AM05 gives 15R-SiC (#160) (+0.5% equibiaxial strain in (0001)) a mh* (harmonic average over directions) of 0.617 mₑ. In experiments on unstrained SiC (6H, P63mc), the hole mass is 1 m_e.
revPBE gives ordered Ga0.5Al0.5P (#115) (-0.5% equibiaxial strain in (001)) a mh* (harmonic average over directions) of 0.272 mₑ.